Computed values

## LaMo6Se8 (R-3)
DFT (r2SCAN) results
surface energy weighted by Wulff facet area fractions: 0.51 J/m²
surface area fraction of the dominant form on the equilibrium crystal shape: 40 %
flatness of the minimum-surface-energy crystal shape: 1
elongation of the Wulff shape: 1.2
sphericity of the equilibrium crystal shape: 0.93
5 nm particle formation energy: -0.807 eV atom⁻¹